monoclinic Zn₂Hg₂Se₃Te (Pm), +2.4% uniaxial deformation along [100] by PET-OMAD-S (machine-learned potential) => E_strained − E_unstrained 3.545 meV per atom, stress along the uniaxial loading direction (positive for tension) 1.776 GPa
monoclinic Ba₂SrTi₃O₉ (Pm), +0.8% (001) biaxial strain by DFT (PBE) => E_strained − E_unstrained 0.659 meV per atom, direction-averaged in-plane stress σip (positive for tension) 1.088 GPa
tetragonal Hf₂ZrNbO₈ (P-4m2), -0.75% uniaxial deformation along [110] by r2SCAN meta-GGA => E_strained − E_unstrained 0.858 meV per atom, stress along the uniaxial loading direction (positive for tension) -3.164 GPa
hexagonal Fe₂Mo (P6₃/mmc), +1% uniaxial deformation along [11-20] by EAM (force field) => E_strained − E_unstrained 1.004 meV per atom, stress along the uniaxial loading direction (positive for tension) 2.448 GPa
trigonal Pb₃C₂Ge (P3m1), biaxially strained by +1.5% in the (0001) plane, cell otherwise fixed by MACE-MPA-0 (machine-learned potential) => E_strained − E_unstrained 3.228 meV per atom, direction-averaged in-plane stress σip (positive for tension) 1.450 GPa
trigonal TlGaPAs (P3m1), -2% uniaxial deformation along [0001] by DFT (PBEsol) => E_strained − E_unstrained 3.752 meV per atom, stress along the uniaxial loading direction (positive for tension) -2.346 GPa
alpha-lithium aluminum oxide (R-3m), -2.4% (0001) biaxial strain by DFT (PBE) => E_strained − E_unstrained 14.90 meV per atom, direction-averaged in-plane stress σip (positive for tension) -12.61 GPa
trigonal In₂Ga₃AlN₆ (P3m1), biaxially strained by +1.6% in the (11-20) plane, cell otherwise fixed by GFN1-xTB (tight binding) => E_strained − E_unstrained 4.826 meV per atom, direction-averaged in-plane stress σip (positive for tension) 3.250 GPa
InSc3O6 (R3), +1% biaxial strain in the (0001) plane by DFT (PBEsol) => E_strained − E_unstrained 2.555 meV per atom, direction-averaged in-plane stress σip (positive for tension) 3.431 GPa
tetragonal Sr₂CaTi₂O₇ (I4mm), [001]–[110] shear strain: +0.75% by MACE-MPA-0 (machine-learned potential) (remark: doubtful: the cells may differ in a second way, such as a distortion that only some of them made, so their differences needn't come from the stated change) => E_strained − E_unstrained -0.319 meV per atom, shear stress component 0.173 GPa
monoclinic zirconium(IV) chloride (P2/c), [010]–[001] shear strain: +2.25% by DFT-LDA => E_strained − E_unstrained 0.465 meV per atom, shear stress component 0.267 GPa
monoclinic Sn₂GeSe₆ (C2/m), +2.4% (001) biaxial strain by CHGNet 0.3.0+D3(BJ) (machine-learned potential) => E_strained − E_unstrained 3.324 meV per atom, direction-averaged in-plane stress σip (positive for tension) 0.805 GPa